{"formula": "MoOF₂(ads) → MoF₂(ads) + O(ads) on the Mo(110) surface", "xc": "r2SCAN+rVV10//rev-vdW-DF2", "remark": "this method puts whole depositions too far uphill", "ΔE of reaction with adsorbates at infinite separation [eV]": -0.76}
{"formula": "the reaction CCHO* → CCO* + H* on Ru(10-15)", "xc": "RPBE//rev-vdW-DF2", "remark": "not checked against measurements", "ΔE of reaction with adsorbates at infinite separation [eV]": 0.01}